Calculations on those unreacted O-H bonds that were held in place (2 per cell) around the step O-H* + SiH3(NiPr2) → O-SiH3* + HNiPr2 on amorphous SiO<sub>2</sub> with 4.1 OH/nm² (cell area 1.5 nm²) with finite-field PBEsol (remark: not checked against measurements; one small patch, and a learned potential made the glass; the product may have lower forms; each bond is taken as a local mode) yield a total IR intensity of their stretching modes after the reaction step (electric field normal to the surface) of 14 km/mol.